Simulation summary

Q: What does TASK on r2SCAN+rVV10 geometries give for a shorted capacitor of polar (Pca21) Hf0.5Zr0.5O2 (001) on Ti-ended TiN(111) and under Al(111) (8 cation planes thick, ordered alloy, rock-salt TiN and fcc Al strained to fit the film, abrupt single-domain model, polarization counted from cubic fluorite, at the bottom electrode) (remark: the same calculation in r2SCAN+rVV10 missed its lab check; the top electrode is strained by up to 6.9%; an electrode reconstructed; includes any change in the interface's bonding)?
A: The change in the electron barrier on polarization switching (pointing away from the electrode minus toward it) is 0.80 eV.

Task: estimate the spin-polarized r2SCAN+rVV10 on geometries relaxed without spin result for a Pca21 ZrO₂(001) capacitor with SrO-terminated SrVO₃(001) electrodes under short-circuit boundary conditions (film thickness 8 cation planes, cubic perovskite SrVO₃ matched to the film, single-domain model with abrupt interfaces, polarization counted from cubic fluorite) (remark: the same calculation in r2SCAN+rVV10 missed its lab check; the electrode is strained by up to 6.3%; sensitive to spin; includes any change in the interface's bonding).
Answer: change in the electron barrier on polarization switching (pointing away from the electrode minus toward it) -0.65 eV

Q: What does PBEsol on r2SCAN+rVV10 geometries give for a shorted MIM capacitor with a wurtzite Al₀.₆₇Sc₀.₃₃N(0001) dielectric and Mo(110) electrodes (8 cation planes thick, ordered alloy with zigzag chains of the rarer cation, bcc Mo strained to fit the film, single domain, with Ti in place of the metal of the electrode's first plane at its top interface, at the top electrode) (remark: the same calculation in r2SCAN+rVV10 missed its lab check; an interface reacted; includes any change in the interface's bonding)?
A: The change in the electron barrier on polarization switching (pointing away from the electrode minus toward it) is -0.29 eV.

Q: What does spin-polarized r2SCAN+rVV10 on geometries relaxed without spin give for a shorted FeCAP made of (001)-oriented Pca21 Hf₀.₅Zr₀.₅O₂ and (111)-oriented, tantalum-terminated TaN electrodes (abrupt monodomain MFM stack, ordered alloy of 10 cation layers, rs-TaN strained to the ferroelectric's lattice, P with respect to cubic fluorite) (remark: the same calculation in r2SCAN+rVV10 missed its lab check; an electrode reconstructed; includes any change in the interface's bonding)?
A: The change in the electron barrier on polarization switching (pointing away from the electrode minus toward it) is -0.77 eV.

Q: What does r2SCAN+rVV10 give for an MFM capacitor at 0 V (ferroelectric: tetragonal P4mm KNbO₃ (001), both electrodes: Fe (001)) (17 cation layers, KO-terminated, bcc Fe strained to match the film, abrupt interfaces, single domain) (remark: this method missed its lab check; sensitive to the k-mesh; carriers spilled into the film in r2SCAN+rVV10, so barriers and fields reflect a pinned band edge, not the interface; includes any change in the interface's bonding)?
A: The change in the electron barrier on polarization switching (pointing away from the electrode minus toward it) is 0.85 eV and the effective screening length is 0.168 Å.

Q: What does TASK on r2SCAN+rVV10 geometries give for a shorted FeCAP made of (001)-oriented Pca21 HfO₂ and (0001)-oriented, nitrogen-terminated WN electrodes (single-domain film of 8 cation layers, sharp interfaces, WN (NiAs structure) strained to the film lattice, P relative to cubic fluorite) (remark: the same calculation in r2SCAN+rVV10 missed its lab check; the electrode is strained by up to 6.7%; an electrode reconstructed; includes any change in the interface's bonding)?
A: The change in the electron barrier on polarization switching (pointing away from the electrode minus toward it) is -3.42 eV.

Q: What does PBEsol on r2SCAN+rVV10 geometries give for a shorted capacitor of polar (Pca21) Hf0.5Zr0.5O2 (111) between Ru(0001) electrodes (6 cation planes thick, ordered alloy, hcp Ru strained to fit the film, abrupt single-domain model, polarization counted from cubic fluorite, with Mg in place of all the outermost cations and 1 O removed for each outermost cation at its top interface, at the top electrode) (remark: the same calculation in r2SCAN+rVV10 missed its lab check; includes any change in the interface's bonding)?
A: The change in the electron barrier on polarization switching (pointing away from the electrode minus toward it) is 0.55 eV.

Q: What does PBEsol with a finer k-mesh on r2SCAN+rVV10 geometries give for a shorted capacitor of wurtzite Zn0.67Mg0.33O (0001) between B-ended ZrB2(0001) electrodes (8 cation planes thick, ordered alloy with zigzag chains of the rarer cation, AlB2-type ZrB2 strained to fit the film, abrupt single-domain model) (remark: the same calculation in r2SCAN+rVV10 missed its lab check; carriers spilled into the film in r2SCAN+rVV10, so barriers and fields reflect a pinned band edge, not the interface; includes any change in the interface's bonding)?
A: The change in the electron barrier on polarization switching (pointing away from the electrode minus toward it) is -1.95 eV.

Task: estimate the PBEsol on r2SCAN+rVV10 geometries result for a shorted capacitor of polar (Pca21) ZrO2 (001) between Ti-ended TiC(111) electrodes (8 cation planes thick, rock-salt TiC strained to fit the film, abrupt single-domain model, polarization counted from cubic fluorite) (remark: the same calculation in r2SCAN+rVV10 missed its lab check; includes any change in the interface's bonding).
Answer: change in the electron barrier on polarization switching (pointing away from the electrode minus toward it) 0.11 eV

Q: What does PBEsol with a finer k-mesh on r2SCAN+rVV10 geometries give for a shorted capacitor of wurtzite AlN (0001) between Cr(001) electrodes (8 cation planes thick, bcc Cr strained to fit the film, abrupt single-domain model) (remark: the same calculation in r2SCAN+rVV10 missed its lab check; sensitive to spin; includes any change in the interface's bonding)?
A: The change in the electron barrier on polarization switching (pointing away from the electrode minus toward it) is -0.01 eV.

Q: What does RPBE on r2SCAN+rVV10 geometries give for a shorted FeCAP made of (001)-oriented Pca21 Hf₀.₅Zr₀.₅O₂ and (100)-oriented, oxygen-terminated IrO₂ electrodes (8 cation planes thick, ordered alloy, rutile IrO2 strained to fit the film, abrupt single-domain model, polarization counted from cubic fluorite, with 1/2 O added and 1/2 H added for each outermost cation at its top interface, at the top electrode) (remark: the same calculation in r2SCAN+rVV10 missed its lab check; sensitive to spin; includes any change in the interface's bonding)?
A: The change in the electron barrier on polarization switching (pointing away from the electrode minus toward it) is 0.08 eV.

Q: What does spin-polarized r2SCAN+rVV10 on geometries relaxed without spin give for a shorted capacitor of polar (Pca21) Hf0.5Zr0.5O2 (001) between Ti-ended TiN(111) electrodes (8 cation planes thick, ordered alloy, rock-salt TiN strained to fit the film, abrupt single-domain model, polarization counted from cubic fluorite, with Hf in place of all the outermost cations at its top interface, at the bottom electrode) (remark: the same calculation in r2SCAN+rVV10 missed its lab check; includes any change in the interface's bonding)?
A: The change in the electron barrier on polarization switching (pointing away from the electrode minus toward it) is 0.50 eV.

Q: What does TASK on r2SCAN+rVV10 geometries give for a shorted FeCAP made of (001)-oriented Pca21 HfO₂ and (111)-oriented, titanium-terminated TiN electrodes (8 cation planes thick, rock-salt TiN strained to fit the film, abrupt single-domain model, polarization counted from cubic fluorite, with 1 O removed for each outermost cation at its top interface, at the top electrode) (remark: the same calculation in r2SCAN+rVV10 missed its lab check; electrons in the film probably pin an interface's barrier; includes any change in the interface's bonding)?
A: The change in the electron barrier on polarization switching (pointing away from the electrode minus toward it) is 1.40 eV.

Task: estimate the RPBE on r2SCAN+rVV10 geometries result for a short-circuited Ag(111)/ZrO₂(111)/Ag(111) capacitor with the film in the ferroelectric Pca2_1 phase (6 cation layers, mismatch taken up by straining the fcc Ag, abrupt interfaces, no domain walls, P = 0 taken at cubic fluorite) (remark: the same calculation in r2SCAN+rVV10 missed its lab check; the electrode is strained by up to 6.2%; includes any change in the interface's bonding).
Answer: change in the electron barrier on polarization switching (pointing away from the electrode minus toward it) 0.45 eV

Task: estimate the PBEsol with a finer k-mesh on r2SCAN+rVV10 geometries result for a shorted MIM capacitor with a wurtzite AlN(0001) dielectric and Pt(111) electrodes (8 cation planes thick, fcc Pt strained to fit the film, single domain, with 1/3 O added for each outermost cation at its top interface, at the top electrode) (remark: the same calculation in r2SCAN+rVV10 missed its lab check; an electrode reconstructed; an interface reacted; includes any change in the interface's bonding).
Answer: change in the electron barrier on polarization switching (pointing away from the electrode minus toward it) 1.09 eV

Q: What does PBEsol on r2SCAN+rVV10 geometries give for a shorted capacitor of polar (Pca21) Hf0.5Zr0.5O2 (001) between Mo(110) electrodes (8 cation planes thick, ordered alloy, bcc Mo strained to fit the film, single domain, polarization counted from cubic fluorite, with Ge in place of all the outermost cations at its top interface, at the bottom electrode) (remark: the same calculation in r2SCAN+rVV10 missed its lab check; an interface reacted; includes any change in the interface's bonding)?
A: The change in the electron barrier on polarization switching (pointing away from the electrode minus toward it) is 0.05 eV.